With r2SCAN with HSE06's shift, we obtain for amorphous Y75Ti16Zr9 oxide (remark: a learned potential made the glass) a calculated Tauc gap of 4.43 eV and a refractive index at 633 nm of 2.081. With r2SCAN with HSE06's shift, we obtain for melt-quenched amorphous As0.47S0.53 (remark: a learned potential made the glass; this method failed a lab check: Tauc gap, between like materials) a calculated Tauc gap of 1.78 eV. Calculations on amorphous (HfO2)0.953(Ta2O5)0.047 with r2SCAN with HSE06's shift (remark: a learned potential made the glass) yield a calculated Tauc gap of 5.14 eV and a refractive index at 633 nm of 2.105. With r2SCAN with HSE06's shift, we obtain for amorphous Ta52Ge26Ti22 oxide (remark: a learned potential made the glass) a calculated Tauc gap of 4.57 eV and a refractive index at 633 nm of 2.025.